Simulation summary

quartz (silica) (P3₂21, no. 154), complex formed by tin at the silicon position and carbon at the oxygen position (Sn_Si–C_O), charge -1, spin 1/2, about C1 symmetry, nucleus: O with 2 Si at 1.60 to 1.61 Å, 3.22 Å from the atom with the most spin
functional: r2SCAN on HSE06 geometries
nuclear quadrupole coupling constant of ¹⁷O: -5.18 MHz
net unpaired spin inside the atomic Voronoi polyhedron: 0.010 electrons

β-gallium oxide, nickel at the gallium position (Ni_Ga), charge 0, spin 1/2, on the Ga site with 6 O at a mean 2.00 Å, about C1 symmetry, nucleus: O with 3 Ga at 1.88 to 2.13 Å and 1 Ni at 1.89 Å, 1.89 Å from the atom with the most spin
functional: HSE06 hybrid DFT
remark: the sign means little, as η is near 1
nuclear quadrupole coupling constant of ¹⁷O: -3.48 MHz
EFG asymmetry (V_xx − V_yy)/V_zz: 0.96

monoclinic hafnium oxide, complex formed by hydrogen in an interstitial position and fluorine in an interstitial position (Hᵢ–Fᵢ), charge +1, spin 1/2, about C1 symmetry, nucleus: O with 1 F at 2.12 Å, 3 Hf at 2.17 to 2.22 Å and 1 O at 2.23 Å, with the most spin
functional: r2SCAN on HSE06 geometries
nuclear quadrupole coupling constant of ¹⁷O: -10.4 MHz
net unpaired spin inside the atomic Voronoi polyhedron: 0.669 electrons

bixbyite indium oxide (Ia3̄, no. 206), nitrogen at the oxygen position (N_O), charge 0, spin 1/2, about C1 symmetry, nucleus: O with 4 In at 2.11 to 2.27 Å, 2.88 Å from the atom with the most spin
functional: DD-PBE0 on HSE06 geometries
remark: the sign means little, as η is near 1
nuclear quadrupole coupling constant of ¹⁷O: -2.30 MHz

monoclinic ZrO2 (P21/c), interstitial Zr, charge +1, spin 1/2, about C1 symmetry, nucleus: O with 4 Zr at 2.13 to 2.28 Å, 3.41 Å from the atom with the most spin
functional: r2SCAN on HSE06 geometries
nuclear quadrupole coupling constant of ¹⁷O: -0.88 MHz
net unpaired spin inside the atomic Voronoi polyhedron: 0.038 electrons

zinc oxide, complex formed by a zinc vacancy defect and magnesium at the zinc position (Vac_Zn–Mg_Zn), charge -1, spin 1/2, about Cs symmetry, nucleus: O with 4 Zn at 1.96 to 1.99 Å, 3.01 Å from the atom with the most spin, mean of 2 alike
functional: r2SCAN on HSE06 geometries
nuclear quadrupole coupling constant of ¹⁷O: -0.54 MHz
net unpaired spin inside the atomic Voronoi polyhedron: 0.038 electrons

anatase TiO2 (I41/amd), Sn on Ti's site, charge +1, spin 1/2, about C2v symmetry, nucleus: O with 3 Ti at 1.92 to 1.99 Å, 2.71 Å from the atom with the most spin, mean of 4 alike
functional: DD-PBE0 on HSE06 geometries
remark: the sign means little, as η is near 1
nuclear quadrupole coupling constant of ¹⁷O: 1.15 MHz

HfZrO4 (Pc), La on Zr's site, polar orthorhombic phase, Hf and Zr in alternate (001) planes, charge +2, spin 3/2, about C1 symmetry, nucleus: O with 2 Hf at 2.09 to 2.32 Å, 1 Zr at 2.26 Å and 1 O at 2.29 Å, 2.81 Å from the atom with the most spin
functional: r2SCAN on HSE06 geometries
remark: a lower, rearranged state exists; the ground state is unsure; the defect's images may have set the spin's place
nuclear quadrupole coupling constant of ¹⁷O: -8.37 MHz
net unpaired spin inside the atomic Voronoi polyhedron: 0.525 electrons

Si2N2O (Cmc21), Sb on Si's site, charge 0, spin 1/2, about C1 symmetry, nucleus: O with 1 Si at 1.64 Å and 1 Sb at 1.98 Å, 1.98 Å from the atom with the most spin
functional: r2SCAN on HSE06 geometries
nuclear quadrupole coupling constant of ¹⁷O: 4.17 MHz
net unpaired spin inside the atomic Voronoi polyhedron: 0.220 electrons

IGZO (P2/m, no. 10), silver at the gallium position (Ag_Ga), Ga and Zn ordered in rows, charge -1, spin 1/2, about Cs symmetry, nucleus: O with 1 Ga at 1.82 Å, 2 Zn at 1.92 to 2.13 Å and 1 Ag at 2.22 Å, 2.22 Å from the atom with the most spin, mean of 2 alike
functional: DD-PBE0 on HSE06 geometries
remark: the sign means little, as η is near 1
nuclear quadrupole coupling constant of ¹⁷O: 3.04 MHz

tetragonal SrTiO3 (I4/mcm), vacancy of Sr, charge -1, spin 1/2, about C1 symmetry, nucleus: O with 2 Ti at 1.89 to 2.06 Å and 2 Sr at 2.64 to 2.74 Å, 2.71 Å from the atom with the most spin, mean of 2 alike
functional: r2SCAN on HSE06 geometries
remark: this charge is never the stable one; some of the distortion may be the host's own
nuclear quadrupole coupling constant of ¹⁷O: -1.23 MHz
net unpaired spin inside the atomic Voronoi polyhedron: 0.053 electrons

α-alumina, nitrogen in an interstitial position (Nᵢ), charge 0, spin 1/2, about C1 symmetry, nucleus: O with 4 Al at 1.83 to 2.08 Å, 2.35 Å from the atom with the most spin
functional: DD-PBE0 on HSE06 geometries
remark: the sign means little, as η is near 1
nuclear quadrupole coupling constant of ¹⁷O: -2.21 MHz

α-quartz germanium dioxide, nitrogen at the oxygen position (N_O), charge 0, spin 1/2, about C1 symmetry, nucleus: O with 2 Ge at 1.74 to 1.75 Å, 2.98 Å from the atom with the most spin
functional: r2SCAN on HSE06 geometries
nuclear quadrupole coupling constant of ¹⁷O: -7.31 MHz
net unpaired spin inside the atomic Voronoi polyhedron: 0.019 electrons